With r2SCAN, we obtain for Ir migration by the vacancy mechanism in Ta2C (P-3m1) (on Ta's site, paired with a vacancy of Ta) (remark: this method missed its lab check) an activation energy for diffusion with a frozen-in vacancy concentration of 2.19 eV.

Calculations on Zr diffusion by exchange with a vacancy in VN (vanadium nitride) (P-6m2, no. 187) (replacing vanadium, with a vanadium-site vacancy as its partner) with PBEsol on r²SCAN geometries (remark: the same calculation in r2SCAN missed its lab check; a structure wasn't relaxed in its final electronic state) yield an activation energy for diffusion with a frozen-in vacancy concentration of 2.01 eV.

Calculations on Sc diffusion by exchange with a vacancy in AuAl2 (purple plague) (Fm-3m, no. 225) (replacing aluminum, with an aluminum-site vacancy as its partner) with optB86b-vdW on r²SCAN geometries (remark: the same calculation in r2SCAN missed its lab check) yield an activation energy for diffusion with a frozen-in vacancy concentration of 0.81 eV.

With optB86b-vdW on r²SCAN geometries, we obtain for Fe diffusion by exchange with a vacancy in MoP (molybdenum phosphide) (P-6m2, no. 187) (replacing phosphorus, with a phosphorus-site vacancy as its partner) (remark: the same calculation in r2SCAN missed its lab check; an upper bound) an activation energy for diffusion with a frozen-in vacancy concentration of 1.81 eV.

Calculations on K diffusion by exchange with a vacancy in TiSi (titanium monosilicide) (Pnma, no. 62) (on the Si site, paired with a V_Si, axes b < c < a) with RPBE on r²SCAN geometries (remark: the same calculation in r2SCAN missed its lab check; an upper bound) yield an activation energy for diffusion with a frozen-in vacancy concentration of 0.64 eV.

Calculations on Si migration by the vacancy mechanism in ScAl (Pm-3m) (on Al's site, paired with a vacancy of Al) with RPBE on r²SCAN geometries (remark: the same calculation in r2SCAN missed its lab check; the whole cell distorts, so it may depend on the cell's size; an upper bound) yield an activation energy for diffusion with a frozen-in vacancy concentration of 2.19 eV.

Calculations on Zr diffusion by exchange with a vacancy in RhAl (rhodium aluminide) (Pm-3m, no. 221) (replacing aluminum, with an aluminum-site vacancy as its partner) with r2SCAN (remark: this method missed its lab check) yield an activation energy for diffusion with a frozen-in vacancy concentration of 2.26 eV.

Calculations on Pt diffusion by exchange with a vacancy in IrAl (Pm-3m, no. 221) (replacing iridium, with an iridium-site vacancy as its partner) with r2SCAN (remark: this method missed its lab check; the ideal crystal is unstable in this method; an upper bound) yield an activation energy for diffusion with a frozen-in vacancy concentration of 4.78 eV.